Simulation summary

Q: What does DD-r2SCAN give for Cd on Ga's site in β-Ga2O3 [C2/m] (on the Ga site with 6 O neighbours at a mean 2.00 Å, net spin 2 μB at charge +1 and 1 μB at charge 0) (remark: such values missed their lab check)?
A: The Franck–Condon shift d$_{FC}$ in charge state +1, from the geometry of charge state 0 is 0.91 eV, the HR factor, q = +1, starting at the q = 0 geometry is 26, the effective harmonic phonon energy of the q = +1 potential energy curve in the +1/0 configuration coordinate diagram is 28 meV, the Franck–Condon shift d$_{FC}$ in charge state 0, from the geometry of charge state +1 is 1.30 eV, the HR factor, q = 0, starting at the q = +1 geometry is 32 and the effective harmonic phonon energy of the q = 0 potential energy curve in the +1/0 configuration coordinate diagram is 35 meV.

Task: estimate the DFT (PBEsol) result for the band of the symmetric Si-Cl stretch of Cl bonded to Si (mixed with the motion of the slab's own bonds; Ge-Si stretch of Si bonded to three Cl and Ge; the lower in wavenumber of 2 such; one mode per cell) at the reacting site after the step SiHCl3(g) → SiCl3* + H* (at the two atoms of one dimer (bare Si and bare Ge)) on clean Si(001)-(2×1) surface (simulation cell of 2.4 nm²) (remark: the product may have lower forms; less sure, as it couples to atoms that were held).
Answer: ω$_{harm}$ 301 cm^-1